Calculated properties

crystal; symmetry; case; functional; remark; result
trigonal PbCd2STe2; P3m1; -; mBJ; -; "computed largest energy gap near the Fermi level 1.850 eV; computed highest occupied to lowest unoccupied eigenvalue gap 1.850 eV"
tetragonal CuGa4Al; I4/mcm; In_Ga, dopant: In, 6.25%; r2SCAN; -; electronic density of states near the Fermi level (within about 0.4 eV) 0.293 states/eV per atom
monoclinic Ga2Al3Sb5; Cm; -; N12; -; volume 28.6 Å³/atom
monoclinic Sn5GeSe6(0 1 0); C2/m; d_slab = 12.5 Å; WC; doubtful: it includes the strain energy of another functional's geometry; γ_surf 0.47 J/m²
trigonal Cd3Hg3S4Te2; P3m1; As_Te (site 1 of 2), site fraction 1/6; r2SCAN; -; substitutional energy 0.73 eV
hexagonal Mg3Y2Cu(10-10); P6_3/mmc; d_slab = 15.2 Å; PBEsol; -; γ_surf 0.98 J/m²
monoclinic BaTeSe2(0 0 1); C2/c; d_slab = 10.8 Å; PBEsol; -; EA 4.24 eV
Ca2RuZn6; P-3m1; (0001) surface, 11.6 Å film; r2SCAN+SOC; -; vacuum work function 3.81 eV